{"compound": "cubic Sr₄O₃", "space_group": "P-43m", "method": "LDA", "theoretical band gap [eV]": 0.33}
{"compound": "trigonal Mg₂Zn₄S₅Se", "space_group": "P3m1", "method": "GW (G0W0 from r²SCAN)", "theoretical band gap [eV]": 3.22}